| Crystal | Symmetry | Method | Band gap by QSGW with the vertex [eV] | Least direct gap by QSGW with the vertex [eV] | experiment |
|---|---|---|---|---|---|
| Na2Ba4(O2)5 | C2/m, #12 | QSGW with the vertex | 6.48 | 6.48 | - |
| MgGa2TeSe3 | P1, #1 | QSGW with the vertex | 3.15 | 3.15 | - |
| Zn4PS2I | I-4, #82 | QSGW with the vertex | 3.14 | 3.14 | - |
| Y3SiO5N | Cmc21, #36 | QSGW with the vertex | 6.28 | 6.29 | - |
| Li2C2 | Immm | QSGW with the vertex | 6.32 | 6.45 | - |
| Sr3SnTe4 | R3m, #160 | QSGW with the vertex | 1.58 | 1.58 | - |
| 2H-SiC | - | QSGW with the vertex | 3.70 | 5.51 | band gap = 3.3 eV (2H); SiC (3C, F-43m): smallest direct gap = 6.0 eV (298 K) |
| Sn2GeO6 | P42/mnm, #136 | QSGW with the vertex | 4.40 | 4.40 | - |